Task: estimate the WC result for BGaN2 in P-4m2, no. 115 (remark: doubtful: it includes the strain energy of another functional's geometry).
Answer: mixing energy relative to BN and GaN in the F-43m structure 334.3 meV/atom

Task: estimate the WC result for BGa3N4 in P-43m, no. 215 (remark: doubtful: it includes the strain energy of another functional's geometry).
Answer: mixing energy relative to BN and GaN in the F-43m structure 191.8 meV/atom